tetragonal ordered HgSe0.5Te0.5 (P-4m2, tetragonal) by Stillinger-Weber (force field) => mean atomic volume 30.8 A^3/atom